When InGaAl3Sb5 in Cm (+1.6% biaxial strain in the (001) plane) is calculated with r²SCAN, the lattice constant a is 23.30 Å, the lattice constant b is 4.488 Å, the lattice constant c is 6.160 Å, the density is 4.685 g/cm³, the mean distance to the nearest neighbour is 2.698 Å and the shortest distance from In to its first shell of neighbours is 2.811 Å.